Simulation summary

monoclinic (P21/c) Hf0.5Zr0.5O2 with K on 6.25% of the cation sites and compensating vacancies on 4.69% of the O sites, stress-free, one quasi-random Hf15Zr15K2O61 cell
functional: DFT-PBEsol
remark: not checked against measurements
minimum pseudocubic lattice parameter: 5.111 Å
middle pseudocubic lattice parameter: 5.213 Å
longest pseudocubic lattice parameter: 5.308 Å

monoclinic (P21/c) ZrO2 with Al on 3.12% of the cation sites and V on 3.12% of the cation sites, stress-free, one quasi-random Zr30AlVO64 cell
functional: r2SCAN+rVV10
remark: not checked against measurements
minimum pseudocubic lattice parameter: 5.125 Å
middle pseudocubic lattice parameter: 5.165 Å
longest pseudocubic lattice parameter: 5.335 Å

strontium and tantalum co-doped ZrO2, monoclinic P21/c polymorph, 6.25% and 12.5% of cation sites respectively, stress-free, one quasi-random Zr26Ta4Sr2O64 cell
functional: DFT-r2SCAN
remark: not checked against measurements
minimum pseudocubic lattice parameter: 5.170 Å
middle pseudocubic lattice parameter: 5.235 Å
longest pseudocubic lattice parameter: 5.328 Å

Hf0.5Zr0.5O2, orthorhombic, space group Pbcn (No. 60), clamped to the polar phase's (101) plane at +2% biaxial strain, in its own lowest orientation, one quasi-random Hf16Zr16O64 cell
functional: r2SCAN+rVV10
remark: not checked against measurements
minimum pseudocubic lattice parameter: 4.999 Å
middle pseudocubic lattice parameter: 5.141 Å
longest pseudocubic lattice parameter: 5.591 Å

tetragonal (P42/nmc) ZrO2 with Ge on 3.12% of the cation sites and Ce on 3.12% of the cation sites, stress-free, one quasi-random Zr30GeCeO64 cell
functional: DFT-r2SCAN
remark: not checked against measurements
minimum pseudocubic lattice parameter: 5.097 Å
middle pseudocubic lattice parameter: 5.101 Å
longest pseudocubic lattice parameter: 5.231 Å

Sr-doped polar orthorhombic Hf0.5Zr0.5O2 (Pca2₁) with Sr on 3.12% of cation sites and charge-compensating vacancies on 1.56% of O sites, clamped to the polar phase's (111) plane at -2% biaxial strain, in its own lowest orientation, one quasi-random Zr16Hf15SrO63 cell
functional: DFT-PBEsol
remark: not checked against measurements
minimum pseudocubic lattice parameter: 5.008 Å
middle pseudocubic lattice parameter: 5.048 Å
longest pseudocubic lattice parameter: 5.207 Å

antipolar Pbca phase of Hf0.5Zr0.5O2 with Ga substituted on 12.5% of the cation sites and 3.12% of the O sites vacant for charge compensation, clamped to the polar phase's (111) plane at 0% biaxial strain, in its own lowest orientation, one quasi-random Hf14Zr14Ga4O62 cell
functional: DFT-r2SCAN
remark: not checked against measurements
minimum pseudocubic lattice parameter: 5.015 Å
middle pseudocubic lattice parameter: 5.068 Å
longest pseudocubic lattice parameter: 5.242 Å

monoclinic (P21/c) Hf0.5Zr0.5O2 with Ho on 12.5% of the cation sites and compensating vacancies on 3.12% of the O sites, stress-free, one quasi-random Hf14Zr14Ho4O62 cell
functional: DFT-PBEsol
remark: not checked against measurements
minimum pseudocubic lattice parameter: 5.159 Å
middle pseudocubic lattice parameter: 5.210 Å
longest pseudocubic lattice parameter: 5.311 Å

Ca-doped polar orthorhombic HfO2 (Pca2₁) with Ca on 6.25% of cation sites and charge-compensating vacancies on 3.12% of O sites, clamped to the polar phase's (111) plane at 0% biaxial strain, in its own lowest orientation, one quasi-random Hf30Ca2O62 cell
functional: DFT-PBEsol
remark: not checked against measurements
minimum pseudocubic lattice parameter: 5.023 Å
middle pseudocubic lattice parameter: 5.087 Å
longest pseudocubic lattice parameter: 5.234 Å

antipolar Pbca phase of HfO2 with La substituted on 6.25% of the cation sites and 1.56% of the O sites vacant for charge compensation, clamped to the polar phase's (111) plane at +1% biaxial strain, in its own lowest orientation, one quasi-random Hf30La2O63 cell
functional: DFT-r2SCAN
remark: not checked against measurements
minimum pseudocubic lattice parameter: 5.063 Å
middle pseudocubic lattice parameter: 5.122 Å
longest pseudocubic lattice parameter: 5.283 Å

tetragonal (P42/nmc) Hf0.5Zr0.5O2 with La on 6.25% of the cation sites, Gd on 6.25% of the cation sites and compensating vacancies on 3.12% of the O sites, stress-free, one quasi-random Hf14Zr14La2Gd2O62 cell
functional: r2SCAN+rVV10
remark: not checked against measurements
minimum pseudocubic lattice parameter: 5.131 Å
middle pseudocubic lattice parameter: 5.132 Å
longest pseudocubic lattice parameter: 5.180 Å

Pca2₁ Hf0.5Zr0.5O2 with an uncompensated oxygen-vacancy concentration of 3.12% of the O sublattice, clamped to the polar phase's (001) plane at -2% biaxial strain, in its own lowest orientation, one quasi-random Hf16Zr16O62 cell
functional: DFT-PBEsol
remark: not checked against measurements
minimum pseudocubic lattice parameter: 4.935 Å
middle pseudocubic lattice parameter: 5.134 Å
longest pseudocubic lattice parameter: 5.251 Å

P42/nmc tetragonal Hf0.5Zr0.5O2 containing 6.25% aluminum and 6.25% phosphorus on the metal sites, stress-free, one quasi-random Hf14Zr14Al2P2O64 cell
functional: DFT (LDA)
remark: not checked against measurements; the tetragonal cell is distorted, and is tetragonal only on average
minimum pseudocubic lattice parameter: 4.988 Å
middle pseudocubic lattice parameter: 5.018 Å
longest pseudocubic lattice parameter: 5.132 Å

polar orthorhombic (Pca21) HfO2 with La on 6.25% of the cation sites and Ta on 6.25% of the cation sites, clamped to the polar phase's (001) plane at -2% biaxial strain, in its own lowest orientation, one quasi-random Hf28La2Ta2O64 cell
functional: DFT-PBEsol
remark: not checked against measurements
minimum pseudocubic lattice parameter: 4.955 Å
middle pseudocubic lattice parameter: 5.146 Å
longest pseudocubic lattice parameter: 5.272 Å

P21/c Hf0.75Zr0.25O2 with 6.25% of the cations replaced by Si, stress-free, one quasi-random Hf23Zr7Si2O64 cell
functional: r2SCAN+rVV10
remark: not checked against measurements
minimum pseudocubic lattice parameter: 5.100 Å
middle pseudocubic lattice parameter: 5.114 Å
longest pseudocubic lattice parameter: 5.337 Å

tetragonal ZrO2 (P42/nmc) in which aluminum takes 12.5% of the metal sites by successively filling neighboring metal planes normal to the polar phase's c axis and is compensated by vacancies at 3.12% of the oxygen positions, stress-free, Zr28Al4O62 cell
functional: DFT-HSE06
remark: not checked against measurements; the tetragonal cell is distorted, and is tetragonal only on average
minimum pseudocubic lattice parameter: 5.046 Å
middle pseudocubic lattice parameter: 5.078 Å
longest pseudocubic lattice parameter: 5.223 Å